{"formula": "VY2PO8", "sg": "I-4m2", "xc": "PET-OMAD-S (machine-learned potential)", "lowest Γ-point phonon frequency excluding acoustic modes (imaginary reported as negative) [cm-1]": 106.6, "average κL at 300 K [W m⁻¹ K⁻¹]": 8.059, "κL perpendicular to c at 300 K [W m⁻¹ K⁻¹]": 6.370, "c-axis κ_lat at 300 K [W m⁻¹ K⁻¹]": 11.44, "κl,avg (300 K, no isotope scattering) [W m⁻¹ K⁻¹]": 8.068}
{"formula": "RuV5Ge2", "sg": "P-4m2", "xc": "PET-OMAD-S (machine-learned potential)", "lowest Γ-point phonon frequency excluding acoustic modes (imaginary reported as negative) [cm-1]": 140.3}
{"formula": "InZn2Rh3", "sg": "P4/mmm", "xc": "PET-OMat-S (machine-learned potential)", "lowest Γ-point phonon frequency excluding acoustic modes (imaginary reported as negative) [cm-1]": 92.22}
{"formula": "Al3Ir2Y", "sg": "P6/mmm", "xc": "DFT (PBEsol)", "lowest Γ-point phonon frequency excluding acoustic modes (imaginary reported as negative) [cm-1]": 99.04, "phonon-limited basal-plane resistivity at 300 K [μΩ·cm]": 41.81, "phonon-limited electrical resistivity ρc at 300 K [μΩ·cm]": 11.40, "λe-ph": 0.684, "300 K electron mean free path [nm]": 6.734}
{"formula": "Ta2Mo3N5", "sg": "P-6m2", "xc": "PET-OMat-S (machine-learned potential)", "lowest Γ-point phonon frequency excluding acoustic modes (imaginary reported as negative) [cm-1]": 69.04}
{"formula": "BaGe2", "sg": "P-3m1", "case": "at the lattice parameters of BaSi2", "xc": "r2SCAN meta-GGA", "lowest Γ-point phonon frequency excluding acoustic modes (imaginary reported as negative) [cm-1]": 111.2}
{"formula": "L10 IrV", "xc": "DFT (PBEsol)", "lowest Γ-point phonon frequency excluding acoustic modes (imaginary reported as negative) [cm-1]": 178.6}
{"formula": "WTa2Ti", "sg": "P4/mmm", "case": "at the lattice parameters of TiTa2Cr", "xc": "DFT (PBEsol)", "lowest Γ-point phonon frequency excluding acoustic modes (imaginary reported as negative) [cm-1]": 96.72}